[r2SCAN] Hg₂Zn₂Se₃Te (space group Cm), (001)-plane biaxial strain: -2.4%: cell volume per atom = 26.8 Å3/atom
[HISS] LaRh₂Zn₃ (space group P6/mmm): min. optical phonon freq. at Γ (imag. as negative) = 89.96 cm-1
[r2SCAN] Hg₃SbI₃ (space group Pm): ΔE_f = -0.36 eV/atom
[HISS] FeCu₄S₄ (space group I4̄2m), +1% uniaxial strain parallel to [001]: net magnetization = 0.44 Bohr magnetons per atom
[LAK] TiTaRu₄Al₂ (space group P4/mmm): cell volume per atom = 14.7 Å3/atom
[HISS] Rb₂YH₅ (space group I4mm): conduction-band effective mass = 1.67 mₑ
[LDA] InAlP2 (space group P-4m2): calculated minimum direct energy gap = 1.657 eV [lab value: Al0.5In0.5P (alloy, F-43m): smallest direct gap = 2.61 eV (film, 6e+17 carriers per cm³, p-type cladding layer in laser structure, photoreflectance)]
[DSH] Rb₂HfCl₆ (space group R3̄): calculated band gap = 7.40 eV
[PBEsol] NaYSSe (space group R3m): stiffness matrix element C13 = 23.96 GPa, stiffness matrix element C33 = 63.18 GPa, stiffness matrix element C44 = 24.86 GPa, Poisson's ratio (Hill) = 0.234, polycrystalline P-wave velocity = 4.603 km s⁻¹, transverse sound velocity v_t of the polycrystalline aggregate = 2.711 km s⁻¹
[r2SCAN] MgScCu₄ (space group F4̄3m), +1% uniaxial strain parallel to [111]: min. optical phonon freq. at Γ (imag. as negative) = 118.2 cm-1
[HSE06] Ti₂NiPd (space group P4mm): cell volume per atom = 14.5 Å3/atom
[PBEsol] TiMo₂AlC₂ (space group P6₃/mmc): min. optical phonon freq. at Γ (imag. as negative) = 69.77 cm-1, phonon-limited in-plane resistivity ρ_ab at 300 K = 35.90 μΩ cm, ρ_ph(300 K) along c = 83.68 μΩ cm, EPC constant λ = 0.459, electron mean free path λ (300 K) = 3.935 nm
[HSE06] CaRu2SiGe (space group I4mm): calculated band gap = 0.00 eV
[r²SCAN+D3(BJ)] Ba₂InO₃Cl (space group P4/nmm): static ε_r = 18.1
[LDA] RuGaGe (space group F4̄3m): ΔE_f = -0.10 eV/atom
[WC] Ca₂Pt₅AuAl₄ (space group Cmmm), [001] axis strained by +1.5%, remaining dimensions unchanged: uniaxial stress (tension positive) = 3.966 GPa